DFT results

Ti$_{4}$BiSb in Cmmm, No. 65 was studied in DFT (r2SCAN), where its Fermi-level DOS including spin-orbit effects equals 0.64 per eV per atom.